How well do first-principles methods describe CeFe2Si2 (I4/mmm)?

### Lattice constant a
| source | value | notes |
|---|---|---|
| PBEsol | 3.965 Å | calculated |
| LDA | 3.945 Å | calculated |
| expt. | 3.991 Å | CeAl2Ga2 type, X-ray diffraction |

### Lattice constant c
| source | value | notes |
|---|---|---|
| PBEsol | 9.404 Å | calculated |
| LDA | 9.335 Å | calculated |
| expt. | 9.881 Å | CeAl2Ga2 type, X-ray diffraction |